- trigonal Tl$_{2}$LiMnH$_{6}$ in P$\bar{3}$m1, at 6 GPa: GGA-PBEsol (remark: doubtful) lattice parameter c 4.832 angstrom
- rhombohedral Ba$_{2}$LaTaO$_{6}$ in R$\bar{3}$, -0.5% biaxial strain in the (11-20) plane: HSE06 lattice parameter c 14.72 angstrom, ρ 7.165 g cm⁻³, average nearest-neighbor distance 2.175 angstrom
- tetragonal Au$_{4}$Cu$_{3}$Zn in I4/mmm: GGA-PBEsol lattice parameter c 14.06 angstrom, ρ 14.98 g cm⁻³, average nearest-neighbor distance 2.675 angstrom
- tetragonal Cu$_{2}$HgTiS$_{4}$ in I$\bar{4}$2m, +0.75% uniaxial strain along [100]: HSE06 lattice parameter c 10.70 angstrom, ρ 5.120 g cm⁻³, average nearest-neighbor distance 2.324 angstrom, shortest Hg–neighbor distance in the first coordination shell 2.556 angstrom, longest Hg–neighbour distance in the first coordination sphere 2.556 angstrom, average lateral strain -0.323 %